Compound & Symmetry & Case & Method & Result \\
\hline
ZnPd3 & P63/mmc & on the lattice of MnPd3 & vdW-DF2 & calculated energy gap 0.00 eV \\
platinum tin selenide PtSnSe$_3$ & C2/m, No. 12 & shear strain of +3.6% between the [100] and [010] directions & rev-vdW-DF2 & hole effective mass (harmonic mean over directions) 1.306 m_0; total energy per atom referenced to zero strain 0.723 meV per atom; stress in shear 0.241 GPa \\
barium copper sulfide BaCu$_2$S$_2$ & I4/mmm, No. 139 & +1.5% uniaxial deformation along [110], cell otherwise fixed & r2SCAN meta-GGA & mean nearest-neighbour distance 2.573 Å; shortest Ba–neighbor distance in the first coordination shell 3.273 Å; maximum first-shell bond length around barium 3.308 Å \\
Sc$_2$SnTeSe$_4$ & P1, No. 1 & - & GW (G0W0 from HSE06) & calculated lowest direct bandgap 2.247 eV \\